Computed values

- niobium boride (Nb5B6) (Cmmm), a < b setting: DFT (PBEsol) (remark: not checked against measurements) ballistic conductance per area (across the (111) plane) 0.593 ×10¹⁵ S/m², ballistic conductance per area (mean over all planes) 0.608 ×10¹⁵ S/m²
- monoclinic CoGe (C2/m): RPBE (remark: not checked against measurements) ballistic conductance per area (across the (001) plane) 0.422 ×10¹⁵ S/m², ballistic conductance per area (across the (100) plane) 0.335 ×10¹⁵ S/m², ballistic conductance per area (across the (010) plane) 0.910 ×10¹⁵ S/m², ballistic conductance per area (across the (110) plane) 0.873 ×10¹⁵ S/m², ballistic conductance per area (across the (101) plane) 0.404 ×10¹⁵ S/m², ballistic conductance per area (across the (011) plane) 0.804 ×10¹⁵ S/m²
- CaAu2 (Imma): hybrid DFT (HSE06) (remark: not checked against measurements) ballistic conductance per area (across the (111) plane) 0.527 ×10¹⁵ S/m², ballistic conductance per area (mean over all planes) 0.495 ×10¹⁵ S/m²
- Ca-Cu-Cd compound CaCu9Cd2 (P4/mbm), r²SCAN geometry: DFT (PBEsol) ballistic conductance per area (across the (001) plane) 0.597 ×10¹⁵ S/m², ballistic conductance per area (across the (100) plane) 0.708 ×10¹⁵ S/m², ballistic conductance per area (across the (110) plane) 0.689 ×10¹⁵ S/m², ballistic conductance per area (across the (101) plane) 0.634 ×10¹⁵ S/m², ballistic conductance per area (across the (111) plane) 0.664 ×10¹⁵ S/m²
- lutetium aluminum silicide (LuAlSi) (Cmcm): DFT (PBEsol) (remark: not checked against measurements) ballistic conductance per area (across the (001) plane) 0.376 ×10¹⁵ S/m², ballistic conductance per area (across the (100) plane) 0.535 ×10¹⁵ S/m², ballistic conductance per area (across the (010) plane) 0.301 ×10¹⁵ S/m², ballistic conductance per area (across the (110) plane) 0.507 ×10¹⁵ S/m², ballistic conductance per area (across the (101) plane) 0.477 ×10¹⁵ S/m², ballistic conductance per area (across the (011) plane) 0.371 ×10¹⁵ S/m²
- Nb7B4C4 (Immm), structure optimized with r2SCAN, axes chosen so that c > b > a: hybrid DFT (HSE06) ballistic conductance per area (across the (001) plane) 0.156 ×10¹⁵ S/m², ballistic conductance per area (across the (100) plane) 0.475 ×10¹⁵ S/m², ballistic conductance per area (across the (010) plane) 0.419 ×10¹⁵ S/m², ballistic conductance per area (across the (110) plane) 0.431 ×10¹⁵ S/m², ballistic conductance per area (across the (101) plane) 0.473 ×10¹⁵ S/m², ballistic conductance per area (across the (011) plane) 0.418 ×10¹⁵ S/m²